tetragonal silicon disulfide(110) surface (I-42d), 10.0 Å film
functional: GGA-PBE
surface energy: 0.56 J/m²

ZrS (P4/nmm), (001) surface, 21.4 Å film
functional: GGA-PBE
remark: doubtful: it includes the strain energy of another functional's geometry
surface energy: 0.22 J/m²

body-centered tetragonal zinc(II) oxide(100) surface, 5.5 Å film
functional: LDA
surface energy: 1.01 J/m²

ordered AlAs$_{0.5}$P$_{0.5}$(11-20) surface (P3m1), 7.9 Å film
functional: GGA-PBE
surface energy: 0.69 J/m²

ditantalum silicide (Ta$_{2}$Si) (I4/mcm), (101) slab, 5.8 Å film
functional: GGA-PBE
remark: doubtful: it includes the strain energy of another functional's geometry
surface energy: 2.72 J/m²

Fe$_{3}$NiB$_{2}$(110) surface (Fmm2), 7.2 Å film
functional: LDA
remark: doubtful: it includes the strain energy of another functional's geometry
surface energy: 3.32 J/m²

CSi$_{3}$(11-20) surface (R3m), 10.2 Å film
functional: r²SCAN
surface energy: 0.93 J/m²

LaGa$_{2}$(11-20) surface (P6/mmm), 10.7 Å film
functional: PET-OMAD-S (machine-learned potential)
surface energy: 0.91 J/m²

MoPt2-type VPt2 (Immm), (010) surface, 5.7 Å film
functional: LDA
remark: doubtful: it includes the strain energy of another functional's geometry
surface energy: 3.20 J/m²

Ga$_{3}$PAsSb(11-20) surface (P3m1), 8.2 Å film
functional: GGA-PBE
surface energy: 0.45 J/m²

rock salt indium(III) nitride(001) surface, 9.3 Å film
functional: PET-OMat-S (machine-learned potential)
surface energy: 0.68 J/m²

tantala (Ta$_{2}$O$_{5}$) (Cmmm), (110) slab, 11.1 Å film
functional: GGA-PBEsol
surface energy: 0.70 J/m²

Cu2TeSe (P-6m2), (11-20) surface, 6.1 Å film
functional: GGA-PBEsol
remark: doubtful: it includes the strain energy of another functional's geometry
surface energy: 0.69 J/m²

Cs2SnI6 (Fm-3m), (111) surface, 13.3 Å film
functional: PET-OMAD-S (machine-learned potential)
surface energy: 0.04 J/m²

AgIn (P3m1), (11-20) surface, 6.2 Å film
functional: PET-OMAD-S (machine-learned potential)
surface energy: 0.58 J/m²

monoclinic HfO2 (P21/c), (010) surface, 7.8 Å film
functional: CHGNet 0.3.0 (machine-learned potential)
surface energy: 1.83 J/m²

CsCl-type TlI (Pm-3m), (110) surface, 8.9 Å film
functional: GGA-PBEsol
surface energy: 0.14 J/m²

Na2LiGa3S3Se3 (P31m), (10-10) surface, 5.6 Å film
functional: GGA-PBE
remark: doubtful: the cells may differ in a second way, such as a distortion that only some of them made, so their differences needn't come from the stated change
surface energy: 0.11 J/m²

Ti$_{2}$NbN$_{3}$(110) surface (I4/mmm), 4.3 Å film
functional: LDA
remark: doubtful: it includes the strain energy of another functional's geometry
surface energy: 1.79 J/m²

Ir2ZnB2 (I4/mmm), (101) surface, 11.6 Å film
functional: PET-OMat-S (machine-learned potential)
surface energy: 1.86 J/m²

Si$_{2}$CGe(11-20) surface (R3m), 6.8 Å film
functional: GGA-PBEsol
surface energy: 0.66 J/m²

ordered AlAs$_{0.2}$Sb$_{0.8}$(11-20) surface (R3m), 4.3 Å film
functional: PET-OMat-S (machine-learned potential)
surface energy: 0.45 J/m²

barium orthotitanate (Ba$_{2}$TiO$_{4}$) (I4/mmm), (001) slab, 6.7 Å film
functional: PET-OMat-S (machine-learned potential)
surface energy: 0.32 J/m²

Zr$_{2}$Al(101) surface (I4/mcm), 8.5 Å film
functional: GGA-PBE
surface energy: 1.65 J/m²